Compound, Space group, Case, Functional, Remark, Electron affinity [eV]
hexagonal KAuCl2, P6_3/mmc, "(11-20) surface, film 9.9 angstroms in thickness", WC, -, 2.1
Hf2PtSe4Te2, Cm, "sheet, 2 layers", optB88-vdW, doubtful, 4.7
monoclinic SnSe5, C2/m, "two-dimensional crystal, 1L", DFT-r2SCAN, -, 5.1
monoclinic BaAg2SiSe2Te2, C2, "(100) surface, film 7.3 angstroms in thickness", DFT-r2SCAN, -, 3.4
monoclinic Al2Ge2O7, P2_1/c, "(010) surface, film 14.4 angstroms in thickness", DFT-r2SCAN, -, 4.4
trigonal GaAl2N3, P31m, "(10-10) surface, film 14.1 angstroms in thickness", DFT-r2SCAN, -, 2.9
W2Mo3S10, Cm, "sheet, 1 layer", r²SCAN+D3(BJ), -, 4.2
Sn2PtS5Se, Cm, "sheet, 2 layers", vdW-DF-C09, doubtful, 4.9
Fr2PtH2, I4/mmm, "(100) surface, 4.4 Å film", DFT-HSE06, -, 1.0
trigonal CsCrVCl6, P312, "(11-20) surface, film 9.3 angstroms in thickness", DFT-PBEsol, -, 4.6
tetragonal Zn2SeTe, I-42d, "(110) surface, film 6.2 angstroms in thickness", SOGGA, -, 3.6
orthorhombic YAlN2, Pna2_1, "(010) surface, film 10.5 angstroms in thickness", HISS+SOC, -, 1.4
cubic FrK2As, Fm-3m, "(110) surface, film 5.9 angstroms in thickness", DFT-r2SCAN, -, 1.7
Na2CN2, C2/m, "(010) surface, 4.9 Å film", DFT-PBEsol, -, 1.5
tetragonal MgHgTe2, I-42d, "(110) surface, film 13.7 angstroms in thickness", DFT-r2SCAN, -, 3.9
BaSO4, Pnma, "(001) surface, 7.1 Å film", DFT-HSE06, -, 1.1